{"formula": "twin boundary on (111) in MnP-type NiSi", "xc": "DFT-r2SCAN", "remark": "not checked against measurements; the cut leaves faces that lie above the crystal's plain ones", "work of separation [J/m²]": 3.09}
{"formula": "the Σ29 (423)[11-2] symmetric tilt grain boundary in rock-salt TiN", "xc": "DFT-PBEsol", "remark": "not checked against measurements", "work of separation [J/m²]": 3.40}
{"formula": "Σ85 (760)[001] symmetric tilt grain boundary in fcc Ir", "xc": "DFT-PBEsol", "remark": "not checked against measurements; a lower structure may exist; the work of separation may be too high; may not be converged; may depend on the cell's size", "work of separation [J/m²]": 5.52}
{"formula": "the Σ11 (110)/(-7 -7 12)[1-10] asymmetric tilt grain boundary in bcc W", "xc": "DFT-r2SCAN", "remark": "not checked against measurements", "work of separation [J/m²]": 4.57}
{"formula": "(31-44) twin boundary of WC (WC structure)", "xc": "RPBE", "remark": "not checked against measurements", "work of separation [J/m²]": 3.81}
{"formula": "Σ53 (6-41)[11-2] symmetric tilt grain boundary in diamond-cubic Si", "xc": "DFT-HSE06", "remark": "not checked against measurements; may depend on the cell's size", "work of separation [J/m²]": 2.90}
{"formula": "FeB-type TiSi(010) / 7.7 F atoms nm⁻² / FeB-type TiSi(010)", "case": "stacking from bottom to top, close-packed rows parallel", "xc": "DFT-PBEsol", "remark": "the same calculation in r2SCAN missed its lab check; an idealized interface", "work of separation (at the weakest cut) [J/m²]": 1.52}
{"formula": "the (21-34) twin boundary in hcp Re", "xc": "RPBE", "remark": "not checked against measurements", "work of separation [J/m²]": 5.08}
{"formula": "Σ21 (4-21)[11-2] symmetric tilt grain boundary in rock-salt MgO", "xc": "DFT-r2SCAN", "remark": "not checked against measurements", "work of separation [J/m²]": 2.27}
{"formula": "Σ55 (9-52)[11-2] symmetric tilt grain boundary in bcc Mo", "xc": "DFT-r2SCAN", "remark": "not checked against measurements", "work of separation [J/m²]": 4.47}
{"formula": "Σ3 (111)[1-10] symmetric tilt grain boundary in CsCl-type IrAl", "xc": "DFT-PBEsol", "remark": "not checked against measurements", "work of separation [J/m²]": 3.76}
{"formula": "Σ53 (720)[001] symmetric tilt grain boundary in fcc Al", "xc": "DFT-r2SCAN", "remark": "not checked against measurements; the work of separation may be too high", "work of separation [J/m²]": 1.64}